r2SCAN+rVV10 run on isolated slab with 6 metal-atom layers built from bulk P21/c HfO₂ in the (001) orientation, under -3% biaxial strain, clean surfaces (remark: this method missed its lab check) finished: bulk-referenced out-of-plane strain between cation planes 1 and 2 (labeled from the surface, two-face average) = 0.8 %, bulk-referenced out-of-plane strain between cation planes 2 and 3 (labeled from the surface, two-face average) = 0.5 %, bulk-referenced out-of-plane strain between cation planes 3 and 4 (labeled from the surface, two-face average) = 0.4 %
r2SCAN+rVV10 run on isolated slab with 5 metal-atom layers built from bulk P21/c Hf₀.₅Zr₀.₅O₂ in the (1̄11) orientation, alternate-plane Hf/Zr ordering, ε_biaxial = -1.5%, bare surfaces (remark: this method missed its lab check) finished: (d_1,2 − d_bulk)/d_bulk for cation planes numbered from the face with higher E_vac = 0.3 %, (d_2,3 − d_bulk)/d_bulk for cation planes numbered from the face with higher E_vac = 0.1 %, (d_3,4 − d_bulk)/d_bulk for cation planes numbered from the face with higher E_vac = 0.2 %, (d_4,5 − d_bulk)/d_bulk for cation planes numbered from the face with higher E_vac = 0.6 %